Computed values

With vdW-DF-cx, we obtain for CdHfMgZn (Cm, No. 8) (remark: doubtful: it includes the strain energy of another functional's geometry) a formation energy of -0.07 eV/atom.
With r²SCAN+D3(BJ), we obtain for MoReSe₆Ta (Cm, No. 8) (under +2.25% shear between [001] and [010]) a mean distance to the nearest neighbour of 2.521 Å, a shortest distance from Ta to its first shell of neighbours of 2.554 Å and a longest distance from Ta to its first shell of neighbours of 2.580 Å.
Calculations on Cu₃Mo₂Pt₆W (Cmmm, No. 65) (biaxially strained by +1% in the (001) plane) with HISS yield a theoretical band gap of 0.00 eV.
With r²SCAN-L, we obtain for Cu₂MgO₄Zn (Pmm2, No. 25) (ordered Pmm2 structure with 67% unlike-atom pairs) a theoretical band gap of 0.00 eV.
With vdW-DF-C09, we obtain for Pb₅Se₇SnZn (R3m, No. 160) a volume of 27.1 Å³/atom.
With DFT (LDA), we obtain for In2Se (Fmm2) (at 6 GPa) a volume of 21.8 Å³/atom.
Calculations on Ti3Zr3VBi2 (P-62m) with SOGGA yield a formation energy of -0.27 eV/atom.
Calculations on Al₄Cu₂Rh (Cmmm, No. 65) (biaxially strained by +2% in the (001) plane) with DFT-PBEsol (remark: doubtful) yield an energy relative to the unstrained cell of 9.006 meV/atom.
Calculations on Co₂Cu₃NiRu (Fmm2, No. 42) (ordered I4mm structure with 40% unlike-atom pairs) with vdW-DF2 (remark: doubtful: it includes the strain energy of another functional's geometry) yield an energy relative to the Amm2 order of -25.24 meV/atom.
With DFT-HSE06, we obtain for Al₂CoFeIr₂Sc₂ (P4̄m2, No. 115) a theoretical band gap of 0.00 eV.
Calculations on Ir₇Sn (Fm3̄m, No. 225) (+2.4% strain along the [110] axis, no transverse cell relaxation) with DFT-HSE06 yield a density of states within about 0.2 eV of the Fermi level of 0.531 states/eV per atom.
With DFT-PBEsol, we obtain for N₄NbO₂TaY₂ (Pm, No. 6) a mean electron effective mass of 1.06 m_e.
With DFT-r2SCAN, we obtain for AlAs₃Ga₂ (Cmc2₁, No. 36) a mean electron effective mass of 0.09 m_e.
With HSE06+D3(BJ), we obtain for S₆Sn₂V (R3̄, No. 148) (remark: doubtful: a missing or small moment may come from starting with too little spin, or none) a density of states within about 0.2 eV of the Fermi level of 0.247 states/eV per atom.
With DFT (LDA), we obtain for Fe₃Mn (P4/mmm, No. 123) a density of states within about 0.4 eV of the Fermi level of 1.267 states/eV per atom, a spin polarisation near the Fermi level of 34.81 % and a largest spin moment on one atom of 2.172 μB.
Calculations on Co₈Ta₃W (R3m, No. 160) (ferromagnetic) with DFT-PBEsol yield a density of states within about 0.4 eV of the Fermi level of 1.463 states/eV per atom, a spin polarisation near the Fermi level of -7.93 % and a largest spin moment on one atom of 0.312 μB.